- amorphous In-Zn oxide (In:Zn = 1:3), O atom (bonded to 1 In and 3 Zn; 3.36 Å from the defect) at an O vacancy holding two H (charge +2; as one H on metal and a hydroxyl; the missing O was bonded to 1 In and 3 Zn; nearest metals Zn at 1.9 Å, Zn at 1.9 Å, In at 2.4 Å, Zn at 2.5 Å and Zn at 3.0 Å): r2SCAN (remark: such values missed their lab check; a learned potential made the glass) NQCC C_Q for ¹⁷O -1.34 MHz, EFG asymmetry parameter η 0.35
- the gas-phase reaction GeMe3(NHiPr) → GeMe3 + NHiPr: a collision-limit estimate on r²SCAN-D4//PBE0-D3(BJ) (remark: not checked against measurements) upper bound on log10(k∞/s⁻¹) at 200 °C -15.2, upper bound on log10(k∞/s⁻¹) at 300 °C -9.1, upper bound on log10(k∞/s⁻¹) at 400 °C -4.8
- bare GaN(10-10), etch step *Ga + *NH2 + HF(g) → *Ga-F + NH3(g) (HF turning NH2 into NH3; once the site has reacted with 2 HF), 0.99 nm² cell: r²SCAN+rVV10 slab HOMO energy vs. vacuum after reaction, with any gas-phase product removed -7.65 eV, lowest unoccupied eigenvalue of the reacted slab, referenced to the vacuum level, with no gas-phase products present -5.90 eV, outward surface dipole change per cell from before to after the step, with any gas-phase product removed -0.60 e Å
- monoclinic zirconium(IV) oxide in P21/c, point defect Os_Zr, N↑ − N↓ equivalent to 3 μB at q = +1 and 2 μB at q = 0: HISS (remark: such barriers missed their lab check, and real ones can be far lower) Marcus-theory energy barrier to electron capture, initial charge +1 1.14 eV
- hcp Zr bicrystal boundary of symmetric tilt type, GB plane (11-23), tilt axis [1-100]: r²SCAN + Landauer transport (remark: this method missed its lab check; a lower structure may exist) area-normalized resistance 4.23 fΩ m², 1 − T̄ (T̄ = mean electron transmission probability) 69.5 %, Landauer conductance per unit area 0.1642 ×10¹⁵ S/m²
- SiH3(NiPr2) adsorbate on a bare β-Ga2O3(010) slab, coverage 0.73 per nm², reacted: split into SiC6H16N (on Ga and O) and H (on Ga), 1 Si-H bond opened: r²SCAN+rVV10 (remark: not checked against measurements; the surface is metastable, as it has a lower form; other products may be lower) adsorption energy of the reacted state relative to the gas-phase molecule (negative if exothermic) -3.62 eV
- HfSiO4 in the amorphous state, one H2O molecule, one amorphous cell, at its Si7O7 ring bottleneck, nearest atom 2.25 Å from the center in the gas-free matrix, minimum penetrant–matrix distance H–O 2.01 Å: rev-vdW-DF2 on r²SCAN+rVV10 geometries (remark: not checked against measurements; a learned potential made the glass; for the intact gas, which may also react with the glass; one of the path's saddles is unconfirmed, so the barrier may be too low; a lower path may be missing) permeation barrier (highest point on the lowest-barrier path through the glass, relative to the free gas) 0.15 eV, diffusion energy barrier ΔE_diff (top of the easiest pathway through the glass, with the lowest-energy site as zero) 1.28 eV
- layered hexagonal (held flat) Al0.67Sc0.33N with Si on 12.5% of the cation sites and compensating vacancies on 4.17% of the cation sites, stress-free, one quasi-random Al24Sc16Si6N48 cell: r²SCAN+rVV10 (remark: not checked against measurements) E − E_wz 125.3 meV per formula unit
- benzene adsorbed on bare W(110), not dissociated, surface concentration 0.88E14 cm-2: r²SCAN+rVV10 (remark: this method missed its lab check) binding energy to the surface (negative if bound) -2.93 eV
- amorphous TiO2 surface with an OH density of 4.1 nm⁻², reaction O-H* + TiCl4 → O-TiCl3* + HCl, 1.46 nm² supercell, gas pressure 10 Pa: transition-state theory on HSE06-D3(BJ)//r²SCAN+rVV10 (remark: not checked against measurements; one patch of a glass that a learned potential made) E_a for desorption of the gaseous product (Arrhenius, 250 °C) 0.38 eV, log10 of the desorption rate constant of the gaseous product in s⁻¹ at 250 °C 11.6
- gas-phase dissociative electron attachment e⁻ + Ti(OiPr)2 → Ti(OiPr)⁻ + OiPr: r²SCAN-D4//ωB97X-D3(BJ) (remark: not checked against measurements) thermochemical threshold at 0 K 4.33 eV
- amorphous indium gallium oxide with an atomic In:Ga ratio of 2:1, Ga atom (bonded to 6 O at 1.91 to 2.12 Å), quenched structure 2, no defects: r²SCAN with semicore states (remark: such values missed their lab check; a learned potential made the glass; the sign means little, as η is near 1) nuclear quadrupole coupling constant C_Q of ⁷¹Ga 18.8 MHz
- PF2 adsorbate on the Al/Ni-terminated NiAl(110) facet: rev-vdW-DF2 minimum bond length from adsorbed-species phosphorus to surface nickel 2.15 Å, minimum bond length from adsorbed-species phosphorus to surface aluminum 2.74 Å, F-P bond length of the adsorbed species 1.62 Å
- GeCl4/Ge(100) adsorption system, bare p(2×2) substrate with buckled dimers, not dissociated, surface concentration 0.78E14 cm-2: ωB97M-V//r²SCAN+rVV10 (remark: the same calculation in r2SCAN+rVV10 missed its lab check; at best metastable, as a reacted form is lower in r2SCAN+rVV10) binding energy to the surface (negative if bound) -0.58 eV
- cubic elemental silicon in Fd-3m, tungsten interstitial at the 90° Shockley partial, Burgers vector 1/6⟨112⟩, line along ⟨110⟩, glide plane (111), core structure: glide set, with the double-period reconstruction, one defect per 15.4 Å of line: r2SCAN nearest-neighbor distance of W at the dislocation core, charge state 0 2.46 Å, Löwdin charge on W at the dislocation core in charge state 0 0.14 e, distance r from the core center, most stable site, charge state 0 1.8 Å, excess Voronoi volume of its most stable site in the clean dislocation core, for charge state 0 3.1 %
- gallium monoarsenide, point defect Ba_Ga, charge state -1, off-center Ba, free-carrier scattering neglected, defect concentration 1×10²⁰ cm⁻³: r²SCAN + T-matrix and Boltzmann transport (remark: this method missed its lab check on dopants that give free carriers; the defect's scattering is probably a little low; rough, as an atom is too loosely held to be harmonic) lattice thermal conductivity κ_L at 200 K 18.2 W/(m·K), lattice thermal conductivity κ_L at 400 K 12.3 W/(m·K), lattice thermal conductivity κ_L at 600 K 9.32 W/(m·K)